compound	system	theory	remark	result
hydroxylated monoclinic HfO2(001), with 7.6 bridging OH per nm²	Cl atom (bonded to Cl) of intact adsorbed Cl2, coverage 0.95 per nm²	r2SCAN ΔSCF on r2SCAN+rVV10 geometries	not checked against measurements	initial-state component of the Cl 2p3/2 binding-energy shift with respect to Cl bonded to one other Cl in the free Cl₂ molecule -0.77 eV
adsorbate-free hexagonal La₂O₃(0001)	Cl atom (bonded to 2 La of the surface; accepting an H bond from O) of reacted HCl (split into Cl (on La) and H (on O)), coverage 0.83 per nm²	r2SCAN ΔSCF on r2SCAN+rVV10 geometries	not checked against measurements; other products may be lower	initial-state contribution to the Cl 2p3/2 core-level shift relative to Cl bonded to H in gas-phase HCl -2.30 eV
bare Ge(100), with buckled dimers (p(2×2))	Cl atom (in Cl2P; bonded to P; one of 2 alike) of reacted PCl3 (split into Cl2P (on Ge) and Cl (on Ge)), coverage 0.78 per nm²	r2SCAN ΔSCF on r2SCAN+rVV10 geometries	not checked against measurements; other products may be lower	initial-state contribution to the Cl 2p3/2 core-level shift relative to Cl bonded to P in gas-phase PCl₃ -0.13 eV